{"formula": "Lu4 O4 Te3", "sg": "C2/m", "xc": "PBEsol", "formation energy [eV per atom]": -2.6}
{"formula": "Al5 P1 Sb4", "sg": "Imm2", "case": "neutral Sb on the Al site (next to 2 P and 2 Sb), 70-atom host supercell", "xc": "r²SCAN", "mean outward shift of the defect site's first shell of neighbours [Å]": 0.237, "largest shift of a host atom [Å]": 0.441}
{"formula": "Au1 Ga1 Ni2", "sg": "Pmma", "xc": "PBEsol", "formation energy [eV per atom]": -0.2}
{"formula": "Ca1 Cs2 H4", "sg": "I4/mmm", "xc": "r2SCAN+rVV10", "electron effective mass [electron masses]": 0.64}
{"formula": "beta-TaNO", "sg": "P2_1/c", "case": "Pt atom occupying a Ta lattice site, site fraction 1/8", "xc": "r²SCAN", "net spin moment of the cell [μB]": 1, "largest spin moment on one atom [μB]": 0.567}
{"formula": "As1 Pb1 Rb1", "sg": "P6_3mc", "case": "neutral Pb monovacancy, relative to the pure elements, supercell of 24 atoms", "xc": "HSE06", "remark": "doubtful: it includes the strain energy of another functional's geometry", "formation energy [eV]": 2.4}
{"formula": "ScNiP", "sg": "Pnma", "case": "(010) surface, 7.4 Å film", "xc": "PBEsol", "density of states within about 0.2 eV of the Fermi level [states/eV per atom]": 0.501}
{"formula": "ZrTi2Sn2Se10", "case": "neutral Se vacancy (next to 1 Sn and 2 Ti) in a sheet, 30-atom cell", "xc": "PBEsol", "remark": "doubtful: the moment doesn't fit the electron count, so bands are partly filled on this k-mesh", "net spin moment of the cell [μB]": 1.333, "largest spin moment on one atom [μB]": 0.265}